DFT results

The reaction N-H* + Sn(iPr)(NMe2)3 → N-Sn(iPr)(NMe2)2* + HNMe2 (first ligand exchange) on β-Si3N4(0001) with 6.0 NH2 and 6.0 NH per nm² (1.50 nm² cell) was studied in RPBE//r²SCAN+rVV10 (remark: r2SCAN+rVV10 missed its lab check on barriers), where its intrinsic activation energy (adsorbed state to transition state) equals 1.66 eV, its ΔE‡ relative to separated reactants equals 2.15 eV and its reverse activation energy relative to the adsorbed products equals 0.14 eV.
Within HSE06-D3(BJ)//r²SCAN+rVV10, the etch step (*Si)2(*SiF)GeF + HF(g) → (*Si)2GeF2 + *SiHF (HF breaking the Ge-Si dimer bond; Ge in place of the reacting Si atom) on Si(100)-(2×1), with one F on each dimer atom (1.18 nm² cell) (remark: r2SCAN+rVV10 missed its lab check on barriers) is found to have a barrier height measured from the adsorbed state of 1.77 eV.